{"compound": "the gas-phase insertion SiCl(CH3)3 + SiH2 → CH3Si(CH3)2SiH2Cl", "method": "PW6B95-D3(BJ)//ωB97X-D3(BJ)", "remark": "the same calculation in ωB97M-V missed its lab check on activation energies", "activation enthalpy at 298 K (from separated reactants, singlet path) [kJ/mol]": -21.8}